Simulation summary

| compound | case | method | remark | result |
|---|---|---|---|---|
| low-cristobalite SiO₂ (101) facet terminated by single silanols at 4.9/nm² | C atom (bonded to H, 2 C and Mg; one of 8 alike) of intact adsorbed Mg(EtCp)2, 0.61 nm⁻² coverage | HSE06 ΔSCF on r²SCAN+rVV10 geometries | its lab check passed, but had no case like this | C 1s XPS peak position on a binding-energy scale zeroed at the adsorbate-free surface's vacuum level and calibrated with one measured line 288.73 eV |
| clean Si(100)-p(2×2) with buckled dimers | C atom (bonded to 2 H, C and Ga; C-C 1.52 Å, C-Ga 2.04 Å) of intact adsorbed GaEt3, 0.85 nm⁻² coverage | r²SCAN ΔSCF on r²SCAN+rVV10 geometries | its lab check passed, but had no case like this; at best metastable, as a reacted form is lower | C 1s XPS peak position on a binding-energy scale zeroed at the adsorbate-free surface's vacuum level and calibrated with one measured line 288.11 eV |
| bare Ir(111) | C atom (in C8H13Pt; bonded to 3 C) of the adsorbed product of the step Pt(MeCp)Me3 → Pt(MeCp)Me2* + Me*, coverage 0.98 per nm² | r²SCAN ΔSCF on r²SCAN+rVV10 geometries | its lab check passed, but had no case like this; the product may have lower forms | C 1s binding energy (referenced to the Fermi level, calibrated to one measured line) 283.49 eV |
| bare TiN(100) surface | C atom (bonded to 3 H and C; one of 2 alike) of intact adsorbed AlMe2(OiPr), 0.86 nm⁻² coverage | PBEsol ΔSCF on r²SCAN+rVV10 geometries | its lab check passed, but had no case like this; the hole is probably overscreened in this small cell | C 1s binding energy (referenced to the Fermi level, calibrated to one measured line) 285.85 eV |
| bare RuAl(110) surface | C atom (bonded to 3 H and Zn; one of 2 alike) of intact adsorbed ZnMe2, 1.00 nm⁻² coverage | r²SCAN ΔSCF on r²SCAN+rVV10 geometries | its lab check passed, but had no case like this; at best metastable, as a reacted form is lower | C 1s binding energy (referenced to the Fermi level, calibrated to one measured line) 283.22 eV |
| bare W(110) surface | C atom (in CH3In; bonded to 3 H and In) of reacted InMe3 (split into CH3In (on W) and 2 × CH3 (on W)), 0.88 nm⁻² coverage | RPBE ΔSCF on r²SCAN+rVV10 geometries | its lab check passed, but had no case like this; other products may be lower; a charge-transfer final state, so the main line may lie higher | C 1s binding energy (referenced to the Fermi level, calibrated to one measured line) 283.69 eV |
| bare Ru(0001) | C atom (bonded to 2 H and 2 C; one of 2 alike) of intact adsorbed BuSH, coverage 0.99 per nm² | RPBE ΔSCF on r²SCAN+rVV10 geometries | its lab check passed, but had no case like this; at best metastable, as a reacted form is lower; the hole is probably overscreened in this small cell | C 1s binding energy (referenced to the Fermi level, calibrated to one measured line) 284.95 eV |
| bare Mo(110) surface | C atom (bonded to H, C and S, and to 2 Mo of the surface) of intact adsorbed thiophene, 0.89 nm⁻² coverage | r²SCAN ΔSCF on r²SCAN+rVV10 geometries | its lab check passed, but had no case like this; at best metastable, as a reacted form is lower | C 1s binding energy (referenced to the Fermi level, calibrated to one measured line) 284.84 eV |
| pristine (010) facet of Pnma NiSi (smallest lattice constant b) | C atom (bonded to 2 H, C and S) of intact adsorbed EtSH, 0.89 nm⁻² coverage | PBEsol ΔSCF on r²SCAN+rVV10 geometries | its lab check passed, but had no case like this; the thin slab distorts; the surface is metastable, as it has a lower form; at best metastable, as a reacted form is lower | C 1s binding energy (referenced to the Fermi level, calibrated to one measured line) 285.52 eV |
| bare CoSi₂(111) slab whose topmost trilayer is Si–Co–Si | C atom (bonded to 3 H and C) of intact adsorbed EtCOOH, 0.91 nm⁻² coverage | PBEsol ΔSCF on r²SCAN+rVV10 geometries | its lab check passed, but had no case like this; at best metastable, as a reacted form is lower; the hole is probably overscreened in this small cell; a charge-transfer final state, so the main line may lie higher | C 1s binding energy (referenced to the Fermi level, calibrated to one measured line) 285.70 eV |
| bare C54-TiSi2(001) | C atom (in C4H10Ga; bonded to 2 H, C and Ga, and to Ti of the surface) of reacted GaEt3 (split into C4H10Ga (on Si and Ti) and C2H5 (on Si and Ti)), coverage 0.64 per nm² | r²SCAN ΔSCF on r²SCAN+rVV10 geometries | its lab check passed, but had no case like this; the thin slab distorts; the surface is metastable, as it has a lower form; other products may be lower | C 1s binding energy (referenced to the Fermi level, calibrated to one measured line) 284.59 eV |
| bare Rh(111) surface | C atom (in C8H10O2Ru; bonded to O and Ru, and to Rh of the surface; one of 2 alike) of the adsorbed product of the step Ru(dmbd)(CO)3 → Ru(dmbd)(CO)2* + CO* (dmbd = 2,3-dimethylbutadiene), 1.01 nm⁻² coverage | PBEsol ΔSCF on r²SCAN+rVV10 geometries | its lab check passed, but had no case like this; the product may have lower forms | C 1s binding energy (referenced to the Fermi level, calibrated to one measured line) 285.62 eV |
| surface-hydroxylated m-ZrO₂(-111) (4.5 OH_br/nm²) | C atom (bonded to H and 2 C) of intact adsorbed acetylacetone (enol), 0.75 nm⁻² coverage | PBEsol ΔSCF on r²SCAN+rVV10 geometries | its lab check passed, but had no case like this; at best metastable, as a reacted form is lower; a bond of the surface opens | C 1s XPS peak position on a binding-energy scale zeroed at the adsorbate-free surface's vacuum level and calibrated with one measured line 289.29 eV |
| clean surface of InGaZnO₄ in the amorphous phase | C atom (bonded to 2 H, O and C; C-O 1.46 Å, C-C 1.51 Å) of intact adsorbed Si(OEt)4, 0.86 nm⁻² coverage | PBEsol ΔSCF on r²SCAN+rVV10 geometries | its lab check passed, but had no case like this; one small patch, and a learned potential made the glass; at best metastable, as a reacted form is lower | C 1s XPS peak position on a binding-energy scale zeroed at the adsorbate-free surface's vacuum level and calibrated with one measured line 292.23 eV |
| hydroxylated (-111) surface of monoclinic HfO₂ with 2.3 terminal and 2.3 bridging OH groups per nm² | C atom (in C4H10Al; bonded to 2 H, C and Al; C-C 1.54 Å, C-Al 1.97 Å) of the adsorbed product of the step O-H* + AlEt3 → O-AlEt2* + C2H6, 0.76 nm⁻² coverage | PBEsol ΔSCF on r²SCAN+rVV10 geometries | its lab check passed, but had no case like this; the product may have lower forms | C 1s XPS peak position on a binding-energy scale zeroed at the adsorbate-free surface's vacuum level and calibrated with one measured line 288.40 eV |
| amorphous Si₃N₄ slab terminated by NH₂ (4.3 nm⁻²) and NH (4.3 nm⁻²) | C atom (in C6H10; bonded to 2 C, and to Si of the surface) of reacted 3-hexyne (inserted into a surface Si-N bond), 0.86 nm⁻² coverage | PBEsol ΔSCF on r²SCAN+rVV10 geometries | its lab check passed, but had no case like this; one small patch, and a learned potential made the glass; the surface is metastable, as it has a lower form; other products may be lower | C 1s XPS peak position on a binding-energy scale zeroed at the adsorbate-free surface's vacuum level and calibrated with one measured line 287.15 eV |
| amorphous Al₂O₃ with a surface OH density of 7.2 nm⁻² | C atom (bonded to 2 H, C and Al; C-C 1.54 Å, C-Al 1.99 Å; one of 2 alike) of intact adsorbed AlEt3, 0.90 nm⁻² coverage | HSE06 ΔSCF on r²SCAN+rVV10 geometries | its lab check passed, but had no case like this; one small patch, and a learned potential made the glass; the surface is metastable, as it has a lower form | C 1s XPS peak position on a binding-energy scale zeroed at the adsorbate-free surface's vacuum level and calibrated with one measured line 287.88 eV |
| hydroxylated hexagonal La₂O₃(0001) (10.0 OH/nm²) | C atom (in C6H16HfN2; bonded to 3 H and N; one of 2 alike) of the adsorbed product of the step O-H* + O-Hf(NEtMe)3* → (O)2Hf(NEtMe)2* + HNEtMe (earlier: Hf(NEtMe)4 binds at O-H and loses NEtMe as HNEtMe), 0.83 nm⁻² coverage | HSE06 ΔSCF on r²SCAN+rVV10 geometries | its lab check passed, but had no case like this; one of several forms of this termination; the surface is metastable, as it has a lower form; the product may have lower forms; a little less sure, as it converged slowly | C 1s XPS peak position on a binding-energy scale zeroed at the adsorbate-free surface's vacuum level and calibrated with one measured line 289.09 eV |
| gaseous bis(cyclopentadienyl)iron (FeCp2) | C atom (bonded to H, 2 C and Fe; one of 10 alike), isolated molecule | HSE06 ΔSCF on r²SCAN+rVV10 geometries | - | C 1s core ionization energy (vacuum-level reference, calibrated using one measured peak) 290.12 eV; C 1s BE shift from C with 4 bonded H neighbors in CH₄ vapor -0.72 eV |